{"formula": "Ge3 N1 Zr5", "sg": "P6_3/mcm", "case": "substitutional hafnium on the zirconium site (Hf(Zr)) (8-fold site), 3.33% Hf substitution", "xc": "r2SCAN+SOC", "DOS near EF (about ±0.4 eV) [states/eV per atom]": 0.419}
{"formula": "Ba1 O6 Pt1 Ru1", "sg": "P312", "xc": "r²SCAN", "DOS near EF (about ±0.4 eV) [states/eV per atom]": 0.309, "degree of spin polarisation around EF [%]": 81.51, "largest local spin magnetic moment μ_spin [μB]": 1.307}